GGA-PBEsol run on trigonal Ga₃PBiSb (P3m1) finished: near-Fermi-level density of states (DOS, window half-width ≈ 0.2 eV) = 0.108 states/eV per atom
r2SCAN meta-GGA run on orthorhombic BiCd₂PS₆ (Cmc2₁) (remark: doubtful: it includes the strain energy of another functional's geometry) finished: E_form = -0.45 eV/atom